First-principles data

According to r²SCAN+D4, Ag1 Al2 I1 Te3 in Cm (remark: doubtful) has a conduction-band effective mass of 0.40 mₑ.
According to M11-L, Au1 C1 N1 S1 in Pnnm has a conduction-band effective mass of 0.82 mₑ.
At the DFT-PBEsol level, BeHg2Zn2Te5 in R3m shows a conduction-band effective mass of 0.04 mₑ.
At the DFT (LDA) level, F1 La1 Te1 in P4/nmm shows a conduction-band effective mass of 0.38 mₑ.
At the MGGAC level, ordered Mg0.5Cd0.5O in I-42d shows a conduction-band effective mass of 0.28 mₑ.
At the DFT-PBEsol level, Al1 In3 N7 Sc3 in R3m shows a conduction-band effective mass of 0.43 mₑ.
At the DFT-PBEsol level, Cl2 I4 Rb2 Sn1 in C2/m shows a conduction-band effective mass of 0.37 mₑ.
According to DFT (r2SCAN), Ge2 H6 Na1 Rb1 in Pm has a conduction-band effective mass of 0.44 mₑ.
At the vdW-DF2 level, Bi1 Rb1 Te2 in R-3m shows a conduction-band effective mass of 0.14 mₑ.
At the hybrid DFT (HSE06) level, S2 Te1 Y2 in P-3m1 shows a conduction-band effective mass of 0.58 mₑ.
At the DFT-PBEsol level, CsSnCl3 in Pnma shows a conduction-band effective mass of 0.84 mₑ.
According to DFT-PBEsol, F3 Na3 O3 Te1 in R3 has a conduction-band effective mass of 0.67 mₑ.